Calculated properties

Cu2 Mg1 Rh1 (space group P4/mmm, #123), neutral copper-on-rhodium antisite defect, periodic cell with 32 atoms; HSE; average DOS within approximately ±0.4 eV of the Fermi level 0.268 states/eV per atom
Nb5CuO6 (space group P4/mmm), far pair; r²SCAN; average DOS within approximately ±0.4 eV of the Fermi level 0.283 states/eV per atom
Sr2Pd4PSb3 (space group P-4m2), Bi substituting for Sb (4-fold site), 1 in 12; OFR2; average DOS within approximately ±0.4 eV of the Fermi level 0.483 states/eV per atom
N2 Ti1 Zr2 (space group C2/m, #12); HSE; average DOS within approximately ±0.4 eV of the Fermi level 0.308 states/eV per atom
IrCoPtAl (space group P4mm), Ge substituting for Al, 12.5% Ge; GGA-PBEsol; average DOS within approximately ±0.4 eV of the Fermi level 0.821 states/eV per atom; spin polarization around the Fermi energy -45.69 %; net spin magnetic moment per cell 18.8 μB; maximum local spin moment 1.892 μB
La2 Pd1 Pt3 Sn2 (space group P3m1, #156); HSE; average DOS within approximately ±0.4 eV of the Fermi level 0.483 states/eV per atom
In2 Mg6 Rh1 (space group P31m, #157), neutral rhodium-on-indium antisite defect, periodic cell with 54 atoms; HISS; average DOS within approximately ±0.4 eV of the Fermi level 0.310 states/eV per atom
Ca1 O6 Sr2 Ta1 (space group P2₁/c, #14); vdW-DF-cx; average DOS within approximately ±0.4 eV of the Fermi level 0.964 states/eV per atom
MgScSe2 (space group R3m), P substituting for Se (site 1 of 2), 1 in 14; BEEF-vdW; average DOS within approximately ±0.4 eV of the Fermi level 0.523 states/eV per atom
La3Y5S8 (space group R-3m), P substituting for S (next to 2 La and 4 Y), 1 in 16; DFT-LDA; average DOS within approximately ±0.4 eV of the Fermi level 0.440 states/eV per atom
Ca6As3O2 (space group I4/mmm), neutral Ca interstitial, 33-atom cell; MS-B86bl; average DOS within approximately ±0.4 eV of the Fermi level 0.370 states/eV per atom
Ge1 Hf1 Pd1 (space group P6₃mc, #186), tin on the germanium site, substituted fraction x = 1/12; HSE; average DOS within approximately ±0.4 eV of the Fermi level 0.204 states/eV per atom